* Ga2Ru2Ca3Sr (Cm, #8): HSE06 volume 29.9 Å³/atom
* LaMg6Ca (P-6m2, #187): MACE-MPA-0 (machine-learned potential) volume 27.1 Å³/atom
* Zr4C2AsO (R-3m, #166): SG4 volume 14.1 Å³/atom
* Ag2W2NbV3 (Pmm2, #25), under 3 GPa: r2SCAN volume 15.4 Å³/atom
* PbAgSeF (P4/nmm, #129): r2SCAN volume 20.3 Å³/atom
* stannite CdCu2GeSe4 (I-42m, #121), -1.2% uniaxial strain parallel to [110]: r2SCAN volume 23.0 Å³/atom
* cubic perovskite ZnCsF3: MACE-MPA-0 (machine-learned potential) volume 15.8 Å³/atom
* NpAg3O4 (Fmmm, #69): PBEsol volume 14.2 Å³/atom
* PbGe2SeTe2 (Immm, #71): PBEsol volume 26.6 Å³/atom
* SnAg4 (R-3m, #166): r2SCAN volume 19.1 Å³/atom
* D022 Al3Nb: WC volume 15.7 Å³/atom
* chalcopyrite-type SnZnSb2, +2.4% uniaxial strain parallel to [110]: PET-MAD-S 1.6 (machine-learned potential) volume 31.8 Å³/atom